Computed values

Within r2SCAN meta-GGA, an O atom (bonded to 2 In, 1 Ga and 1 Zn; 3.03 Å from the defect) at interstitial H (charge -1; as a hydroxyl; nearest metals Ga at 2.2 Å, Zn at 2.3 Å, Ga at 2.7 Å, Ga at 2.7 Å and In at 3.0 Å) in amorphous InGaZnO4 (remark: not checked against measurements; a learned potential made the glass; metals trap two of the electrons, and in HSE06 such forms are almost never as stable as charge +1; without the cell's charged background, about 0.2 eV higher per unit of positive charge; with the core hole its sign may differ) is found to have an O 1s binding energy shift without final-state effects, relative to the O average in the defect-free film of 0.21 eV and an initial-state O 1s core-level binding energy shift relative to the same atom in the defect-free structure of 0.15 eV.